Simulation summary

Q: What does r2SCAN give for Cd₅SSe₂Te₂ (010) [Cm, no. 8] (film thickness 4.4 Å)?
A: The E_vac − E_VBM is 5.86 eV.

Task: estimate the r2SCAN result for ordered Cd₀.₅Zn₀.₅Te (010) [Pmc2₁, no. 26] (film thickness 7.7 Å).
Answer: E_vac − E_VBM 5.45 eV

Task: estimate the MGGAC result for a sheet of NbO2I.
Answer: E_vac − E_VBM 6.37 eV

Q: What does PBEsol give for a (100) slab of CsAsF₄ (cesium tetrafluoroarsenite) [C2, no. 5] (film thickness 11.4 Å)?
A: The E_vac − E_VBM is 6.86 eV.

Task: estimate the HSE12s result for the (110) surface of YScIn2N4 [P4mm] (4.7 Å film).
Answer: E_vac − E_VBM 4.15 eV

Q: What does r2SCAN give for a (11-20) film of KRhF6 (about 8 Å thick, with Br for the outermost F)?
A: The E_vac − E_VBM is 6.23 eV.

Q: What does PBEsol give for Cu₂HfS₃ (100) [P2₁/m, no. 11] (film thickness 18.1 Å)?
A: The E_vac − E_VBM is 4.94 eV.

Q: What does WC give for CsCNSe (010) [Pnma, no. 62] (film thickness 12.7 Å)?
A: The E_vac − E_VBM is 5.07 eV.

Q: What does AM05 give for the (001) surface of TeSe [P212121] (16.8 Å film)?
A: The E_vac − E_VBM is 4.58 eV.

Q: What does r2SCAN give for the (11-20) surface of SnGe3Se3Te [R3m] (6.1 Å film)?
A: The E_vac − E_VBM is 5.15 eV.

Q: What does optB88-vdW give for a two-dimensional (2D) nanosheet of Pt₃TiTeSe₇ [Cm, no. 8] (1-layer-thick film) (remark: doubtful)?
A: The E_vac − E_VBM is 5.52 eV.

Q: What does HISS+SOC give for Cs₂CuAuBr₆ (100) [I4/mmm, no. 139] (film thickness 15.1 Å)?
A: The E_vac − E_VBM is 6.96 eV.